Calculations on Ni11Co2Lu4B4 (Cmmm) with PBE yield a magnetic moment of 0.08 μB per atom.

Experiment gives WN (P-6m2) a formation enthalpy of -24.5 kJ/mol (δ, WC-type, 298 K). With SevenNet-l3i5 (machine-learned potential), we obtain for δ-tungsten mononitride (P-6m2) a formation energy of -0.12 eV atom⁻¹.

With PBE, we obtain for HfWN2 (P-6m2) (-1.5% uniaxial strain along [1-100]) a density of states within about 0.2 eV of the Fermi energy of 0.341 states/eV per atom.

Calculations on 1T-titanium diselenide with PBE+D3(BJ) (remark: without LO-TO splitting) yield an ω_max(Γ) of 313 1/cm.